First-principles data

crystal & system & method & remark & shortest F-Zn bond length between adsorbate and surface [angstrom] & shortest Mo-O bond length between adsorbate and surface [angstrom] & largest change in molybdenum-fluorine bond length on adsorption [angstrom] \\
\hline
MoF$_6$ adsorbed on the fluorinated wurtzite ZnO(10-10) surface with a surface F density of 11.9 nm⁻² & 0.75 intact molecules per nm² & r2SCAN+rVV10 & partly dissociated, with a bond stretched by over 18%; the surface is metastable, as it has a lower form; at best metastable, as a reacted form is lower in r2SCAN+rVV10; a bond of the surface opens & 2.02 & 1.70 & 0.432 \\